Computed values

| formula | space group | case | method | remark | result |
|---|---|---|---|---|---|
| one W atom on a free-standing 1H-MoS2 sheet with an O impurity on one S site of the upper surface | - | - | RPBE on r²SCAN+rVV10 geometries | not checked against measurements; the atom pulls one of the sheet's from its place; a trap on the path costs more to leave; assumes that the spin changes freely | out-of-plane diffusion barrier across the sheet from the top side, from the landing site 1.68 eV; energy barrier for penetration through the sheet from below, measured from the landing site 4.09 eV |
| dimerized Si(100)-(2×1) with one terminal Si-F bond per dimer atom | - | etch step (*Si)2(*SiF)SiF + F2(g) → (*Si)2SiF2 + *SiF2 (F2 breaking the Si-Si dimer bond; biaxially strained by -2%), simulation box with 1.14 nm² in-plane area | RPBE//r²SCAN+rVV10 | not checked against measurements | E(product) − E(separated reactants) -7.08 eV |
| aqueous [MnO3(OH)] complex | - | singlet tetrahedral complex | ωB97M-V/SMD//B3LYP-D4 with no outer waters | - | intrinsic atomic orbital (IAO) charge of the Mn atom 1.54 e; average net charge per oxo ligand from IAO population analysis -0.42 e; hydroxide ligand IAO charge -0.27 e; q_IAO(most positive H) 0.440 e |
| zinc blende ZnO with Be on 50% of the cation sites | - | stress-free, one quasi-random Zn24Be24O48 cell | DFT (r2SCAN) | not checked against measurements | energy referenced to the wurtzite polymorph -13.5 meV per formula unit |
| gaseous CHCl2I⁻ | - | doublet, in loosely held pieces, anion of: dichloroiodomethane | ωB97X-D3(BJ) | - | Hirshfeld charge of the carbon atom -0.09 e; Hirshfeld charge of the hydrogen atom 0.04 e; Hirshfeld charge per Cl atom -0.05 e; Hirshfeld charge of the iodine atom -0.85 e; Hirshfeld Nα − Nβ for the C atom 0.66; Hirshfeld Nα − Nβ for the H atom 0.04 |
| NbC | Fm-3m | Cu on Nb's site | DFT (r2SCAN) | - | Cu Bader charge 0.66 e; local magnetic moment on Cu 0.0 μB; defect relaxation volume -0.8 Å³; nearest Cu–C separation 2.10 Å |
| Zn–Cd pair (neutral atoms, isolated) | - | lowest potential curve found, separated-atom asymptote set to zero | scalar-relativistic MP2 | not checked against measurements | interaction potential at an internuclear distance of 2.6 Å 0.205 eV; interaction potential at an internuclear distance of 2.8 Å 0.058 eV; interaction potential at an internuclear distance of 3 Å -0.012 eV |
| beta-Si3N4 | P63/m | C on Si's site next to P on Si's site, charge 0, C1 symmetry | HSE06 at r²SCAN's lattice | - | minimum P-N bond distance at the defect site 1.538 Å; mean separation of the defect's carbon atom from 3 neighbouring nitrogen atoms 1.452 Å |
| one calcium adatom on free-standing graphene bearing a Stone-Wales defect | - | - | rev-vdW-DF2 on r²SCAN+rVV10 geometries | not checked against measurements | trans-sheet penetration energy barrier measured from the as-landed position 7.75 eV |
| hexagonal GaN (P63mc) with O substituting for 2.78% of the N atoms (1.2×10²¹ cm⁻³) | - | periodically repeated neutral dopants, lattice constants fixed at the undoped r2SCAN values, no SOC | DFT (r2SCAN) | not checked against measurements | EF − EC (rigid-band approximation, undoped host at the same electron concentration) 1.338 eV; N(EF) of the undoped host with rigid bands filled to the same electron concentration 2e+21 per eV per cm³ |
| the reaction Al(CH3)3F* → Al(CH3)2F* + CH3* on Rh(111) | - | - | harmonic transition-state theory on rev-vdW-DF2 | this method missed its lab check on barriers; a bond is so stretched that an adsorbate may be little more than its pieces; a pose with a barely broken bond is lower; the path may not begin at the reactant's pose; DFT didn't follow the whole path | log10 of the forward rate constant in s⁻¹ at 200 °C 10.3; log10 of the forward rate constant in s⁻¹ at 300 °C 10.4; log10 of the forward rate constant in s⁻¹ at 400 °C 10.6 |
| reaction Mo(C6H6)2* → Mo(cyclo[CCHCHCHCHCH])(C6H6)* + H* on Mo(110) precovered with 11.4 H per nm² | - | slab area 1.75 × 10⁻¹⁴ cm² per cell | rev-vdW-DF2 | this method missed its lab check on clean surfaces' barriers; the barrier may be too high, as the path starts above the reactants' lowest state; any barrier to entering the layer is left out | ETS − E(gas-phase reactant) -0.92 eV |
| interstitially C-doped Σ9 (114)[1-10] symmetric tilt GB of bcc W | - | boundary area 0.21 nm² per carbon atom, laterally clamped tension normal to the boundary at 0 K, bicrystal with 34 sites, least width 4.5 Å, boundary spacing 13 Å, clean bicrystal length as gauge length, tension counted positive | DFT (r2SCAN) | not fully relaxed | σnn(ε = 17.25%) 26.0 GPa; σnn(ε = 18%) 26.4 GPa |
| amorphous indium gallium zinc oxide with an atomic ratio of In:Ga:Zn = 10:1:1 | - | O atom (of a hydroxyl; neighbours In at 2.16 Å (which has 6 O), In at 2.16 Å (6 O), Zn at 2.39 Å (5 O); H at 0.985 Å; 0.98 Å from the defect) at interstitial H (charge +1; as a hydroxyl; nearest metals Zn at 2.2 Å, In at 2.5 Å, In at 2.6 Å, In at 2.7 Å and In at 2.9 Å), broadened by 1 eV, energy scale aligned to the experimental peak of ZnO | r²SCAN with half a core hole | such values missed their lab check; a learned potential made the glass | O K-edge XANES onset energy at σ = 0.25 Mb 533.25 eV; E_centroid (O K-edge XAS, 528–548 eV) 539.88 eV; E_peak (O K-edge XAS, peak 1 of 2) 538.2 eV; O K-edge photoabsorption peak location (no. 2 of 2) 540.2 eV |
| breakup of a free Ni(O2CH) molecule into atomic nickel and O2CH⁻ on electron capture | - | - | B2GP-PLYP-D3(BJ)//ωB97X-D3(BJ) | not checked against measurements | 0 K thermochemical threshold energy 0.61 eV |
| gaseous ZnCl2(OH2) | - | name: aquadichlorozinc | ωB97M-V//ωB97X-D3(BJ) | - | cation relaxation energy (E_relaxed − E_neutral geometry) -0.67 eV; E⁻(R_anion) − E⁻(R_neutral) for an anion made of weakly interacting fragments -0.95 eV |
| wurtzite GaN | P63mc | As on N's site, neutral | DFT (r2SCAN) | - | interatomic separation r(As-Ga) for the 3 Ga atoms closest to As 2.25 Å; As–Ga bond-stretching stiffness for each of the 3 Ga atoms closest to As 13.0 eV/Å²; separation between arsenic and its 4th closest neighboring gallium atom 2.26 Å; spring constant along the line from arsenic to the 4th closest gallium atom 12.1 eV/Å² |
| CH3N(CH3)CHCH(CH3)O(ads) on NiSi2(111) with Si termination | - | - | rev-vdW-DF2 | this method missed its lab check | ΔE_form (ref. CH4(g), H2O(g), NH3(g), H2(g)) 3.52 eV |
| gas-phase reaction Ni(CO)3(NCMe) → Ni(CO)2(NCMe) + CO | - | NCMe: acetonitrile | ωB97M(2)//PBE0-D3(BJ) | this method missed its lab check | BDE at 298 K 138.5 kJ mol⁻¹ |
| breaking of the Si-Sn bond in a cluster model of SiGeSn, SiH2(OH)-SnH3, on reaction with HF2⁻ in the aqueous phase | - | 3 additional explicit water molecules, 1 M etchant, direct pathway without adduct formation | ωB97M-V/C-PCM//B3LYP-D4 | this method missed its lab check | Gibbs energy change ΔG for forming the prereaction complex from the separated reactants at 25 °C 21.5 kJ mol⁻¹; Gibbs energy of the first transition state relative to the separated reactants (Si-F forms, Si-Sn breaks and 2 H transfers, 25 °C) 59.9 kJ/mol; Gibbs energy of the first intermediate relative to the separated reactants (with the bond broken and a new group on the center, 25 °C) -13.9 kJ/mol; G(TS2) − G(separated reactants) for the Si–F bond-forming and H-transfer step at 25 °C 8.8 kJ mol⁻¹; Gibbs free energy of the second intermediate (bond cleaved, new group on the central atom) relative to the separated reactants at 25 °C -8.0 kJ mol⁻¹; free-energy change for forming the third intermediate (cleaved bond, new group at the reaction centre) from the separated reactants at 25 °C -27.5 kJ mol⁻¹ |
| LaF3(0001) surface | - | ligand transfer F* + Hhfac → hfac* + HF, which hands hfac to a top La atom (originally bonded to 9 F), periodic surface cell, 1.33 nm² in area | HSE06-D3(BJ)//r²SCAN+rVV10 | not checked against measurements | reactant adsorption energy before reaction (negative means binding) -1.07 eV; reaction energy from the separated reactants to the separated products -0.39 eV; energy of the adsorbed products relative to the separated reactants, before desorption -0.31 eV |
| gaseous RhF2(NH2) | - | name: amidodifluororhodium | ωB97M-V//ωB97X-D3(BJ) | a ground state's spin is unsure | E(singlet) − E(triplet) 0.14 eV |
| amorphous Ta2O5 surface with an OH density of 4.7 nm⁻² | - | bis(cyclopentadienyl)ruthenium adsorbed, 1.27 nm² of surface per supercell | optB88-vdW//r²SCAN+rVV10 | not checked against measurements; one patch of a glass that a learned potential made; the slab has a lower form | E_ads of the molecule (negative = bound) -1.21 eV |
| amorphous Ga2O3 | - | 16 O atoms (those within 4 Å of the defect) at an O vacancy holding two H (charge 0; as two H on metals; the missing O was bonded to 3 Ga; nearest metals Ga at 1.6 Å, Ga at 1.8 Å, Ga at 2.7 Å, Ga at 2.8 Å and Ga at 3.4 Å) | DFT (r2SCAN) | not checked against measurements; a learned potential made the glass | average initial-state O 1s core-level binding energy shift relative to the same atoms in the defect-free structure 0.04 eV |
| cubic CdS | F-43m, #216 | aluminum in an interstitial position (Al_i), under the most favourable growth conditions for the dopant, Δμ_Al = -0.84 eV relative to the elemental phase | r²SCAN with HSE06 band edges | a lower state may be missing; the guest may have taken a host atom's site; not checked against measurements | ΔEf(q = +1) with the Fermi energy at the VBM 0.89 eV |
| trimethylsilyldimethylamine adsorbed on unpassivated tantalum (110) | - | intact molecule, surface coverage 0.81 nm^-2 | r²SCAN+rVV10 | - | Q_Bader(adsorbate), net -0.16 e; Δφ upon adsorption -1.49 eV |
| gaseous CuCl(N2) | - | name: chloro(dinitrogen)copper | ωB97M-V//ωB97X-D3(BJ) | not checked against measurements | vertical ionization energy 9.89 eV; IE_ad 9.83 eV; EA (vertical) 0.10 eV; EA (adiabatic) 0.51 eV; VDE (anion) 1.16 eV |
| bare Ru(0001) | - | reaction Ru(EtCp)2 → C14H17Ru* + H* (by C-H scission; Ru(EtCp)2 = bis(ethylcyclopentadienyl)ruthenium) at a full inhibitor layer of C6H6 (bound by C6H6 → C6H6*; 2.5 per nm²), 1.57 nm² cell, gas at 10 Pa | transition-state theory on optB88-vdW//r²SCAN+rVV10 | not checked against measurements; includes a rearrangement of the surface; the inhibitors move aside, over an unknown barrier; with estimated vibrations | Arrhenius activation energy for reaction from the adsorbed state (250 °C) 1.30 eV; log10[k(250 °C)/s⁻¹] for the adsorbed precursor state reacting 0.3; log10 kr (reverse reaction, kr in s⁻¹) at 250 °C 6.9; log10 γ (γ = reaction probability per collision) at 250 °C -9.9 |
| amorphous InGaO_x (In/Ga = 1/2) | - | O atom (neighbours Ga at 1.87 Å (which has 4 O), Ga at 1.91 Å (4 O), Ga at 1.98 Å (4 O); H at 2.28 Å; 2.28 Å from the defect) at interstitial H (charge 0; as H on metal; nearest metals Ga at 2.1 Å, Ga at 2.5 Å, In at 2.5 Å, Ga at 2.6 Å and Ga at 3.1 Å) | HSE06 on r²SCAN geometries | a learned potential made the glass; this form is never the stable one in HSE06 | atomic s spin population ρs in the PAW sphere 0.004 electrons; p-projected spin density integrated over the atomic PAW sphere 0.057 electrons |
| surface reaction P2_ads → 2 P_ads at the Al/Ir-terminated (110) surface of IrAl | - | - | rev-vdW-DF2 | not checked against measurements; an adsorbate's atoms are at most weakly bonded to each other | ΔrE for separately adsorbed species -0.06 eV |
| hydroxylated α-cristobalite SiO2(101) (single silanols, 4.9 OH/nm²) | - | Hf atom (in C6H15HfO3; bonded to 3 O, and to 2 O of the surface) of the adsorbed product of the step O-Hf(OiPr)3* + H2O → O-Hf(OH)(OiPr)2* + iPrOH (earlier: Hf(OiPr)4 monomer binds at O-H and loses OiPr as iPrOH), areal coverage of 0.61 per square nanometer | r²SCAN+rVV10 | the product may have lower forms | shortest Hf–O bond length 1.91 Å; max. Hf-O bond distance 2.03 Å; smallest r(Hf–O) to a substrate atom 1.94 Å; maximum bond length r_max(Hf–O_surf) 2.41 Å; height above the topmost non-hydrogen atom of the adsorbate-free surface 1.2 Å |
| C-for-Si substitution in the near-interface region of SiO2 on polar-oriented 4H-SiC | - | C-coordinated site (CN = 4) in 4H-SiC, d = 3.8 Å from interface 2, (000-1) C face in contact with SiO2 | hybrid DFT (HSE06) | one site in one model; shallow levels aren't counted | equilibrium defect charge for any Fermi-level position in the band gap of 4H-SiC 0.00 e |